DFT-HSE06 predicts that Ag$_2$SiTe$_3$ (space group #44) has a calculated E$_g$ of 0.00 eV.